With LC-ωPBE, we obtain for Al2NP in #160 a theoretical smallest direct gap of 5.301 eV.
With r2SCAN+D3(BJ), we obtain for P2S3 in #62 a mean electron mass of 0.41 m_e.
Calculations on ordered GaP0.5As0.25Sb0.25 in #156 with DFT (r2SCAN) yield a volume of 22.9 Å³/atom.
With DFT (PBEsol), we obtain for Cs2NaVClF5 in #107 (opposite spins on successive (101) layers) a density of 4.160 g/cm³ and a mean distance to the nearest neighbour of 2.264 Å.
Calculations on intermetallic Co2Pt2PdNi in #99 (under biaxial strain of -1.5% in the (001) plane) with PBEsol+SOC yield a net moment of 0.88 μB/atom.
With DSH, we obtain for LiFeSn2O6 in R3 (spins parallel) a theoretical band gap of 4.58 eV.
Calculations on Hf3TaAu8 in Immm with DFT (r2SCAN) yield a density of states within about 0.4 eV of the Fermi level of 0.369 states/eV per atom.
Calculations on the nickel platinum silicide Ni3Pt5Si4 in #121 (ordered I-42m structure with 42% unlike-atom pairs) with hybrid DFT (HSE06) (remark: doubtful: it includes the strain energy of another functional's geometry) yield an energy relative to the I-42m order with 75% unlike pairs of 22.03 meV/atom.
Calculations on the magnesium scandium aluminum oxide Mg4ScAlO7 in #194 with DFT (PBEsol) yield an energy of formation of -2.98 eV/atom.
With hybrid DFT (HSE06), we obtain for AgAu in Pmma (remark: doubtful: it includes the strain energy of another functional's geometry) an energy of formation of -0.05 eV/atom. In the lab, Ag0.5Au0.5 (alloy, Fm-3m) shows a formation enthalpy of -0.95 kcal/mol (solid solution).
Calculations on C14H10 in P21 (at 3 GPa) with PBEsol+D3(BJ) yield a hole mass (harmonic mean over directions) of 1.711 m_e.
Calculations on GaAs in P2/m with RPA@r2SCAN (remark: doubtful: it includes the strain energy of another functional's geometry) yield an energy of formation of 0.27 eV/atom. Experimentally, GaAs (cubic, F-43m) has a formation enthalpy of -72 kJ/mol.
With MACE-MPA-0 (machine-learned potential), we obtain for Ca3BeN2O in P4/mmm a volume of 14.6 Å³/atom.
Calculations on NbMo3CN3 in P3m1 with TPSS yield a density of states within about 0.2 eV of the Fermi level of 0.334 states/eV per atom.
With DFT (PBEsol), we obtain for intermetallic TaIr2In in #123 a volume of 16.4 Å³/atom.
Calculations on Ag2AlGaO4 in R-3m with MACE-MPA-0+D3(BJ) (machine-learned potential) yield an energy of formation of -1.77 eV/atom.
Calculations on the strontium palladium oxide SrPdO3 in #194 with WC yield a hole mass (harmonic mean over directions) of 2.083 m_e.
With DFT (r2SCAN), we obtain for Ni6PtGe4 in P3m1 a theoretical band gap of 0.00 eV.
Calculations on Ge5SnS5Se in #156 with DFT (PBEsol) yield a volume of 20.3 Å³/atom.
With DFT (PBEsol), we obtain for the molybdenum oxide MoO2 in #205 an energy of formation of -1.76 eV/atom. In the lab, MoO2 (P21/c) shows a formation enthalpy of -588.9 kJ/mol (298 K).
With DFT (r2SCAN), we obtain for intermetallic Sc5Ag4Zn in #123 (ε_[110] = -1.5%, uniaxial) (remark: doubtful) an energy relative to the unstrained cell of 1.125 meV/atom.
Calculations on intermetallic Ru4Ag2CuNi5 in #8 (ordered Cm structure with 22% unlike-atom pairs) with hybrid DFT (HSE06) yield a largest spin moment on one atom of 2.005 μB.
Calculations on intermetallic CoIrNiAl in #47 with PBEsol+SOC yield a theoretical band gap of 0.00 eV.
With DFT (r2SCAN), we obtain for the strontium cadmium palladium antimonide Sr2CdPd4Sb3 in #115 a volume of 23.1 Å³/atom.